| crystal | space group | case | functional | result |
|---|---|---|---|---|
| YRh3Sn2 | P6mm | neutral Rh vacancy (V(Rh)), 36-atom cell | r2SCAN | average outward breathing displacement of the defect's nearest neighbours -0.033 angstrom; largest displacement magnitude among host-lattice atoms 0.093 angstrom |
| CoI3 | C2/m | atomically thin sheet, 3 layers | r2SCAN+rVV10 | electron affinity (EA) 4.72 eV |
| Mg2AuSn | P4/mmm | (110) face, 13.8 Å film | r2SCAN+rVV10 | work function 3.98 eV |
| BiSO | I4/mmm | (100) face, 3.9 Å film | HSE06 | electron affinity (EA) 3.17 eV |